compound  system  theory  shortest intracluster Sn–Sn distance [Å]  d_min(O_surf) [Å]  Σq_Bader over the cluster atoms [e]  net spin magnetisation of the cluster by Hirshfeld partitioning [μ_B]  adhesion energy relative to the free cluster frozen in its supported geometry (positive = bound) [eV]
a 3-atom Sn cluster on bare α-Al2O3(0001)  lowest heaped or upright form  r2SCAN+rVV10  2.67  2.18  0.01  0.0  1.91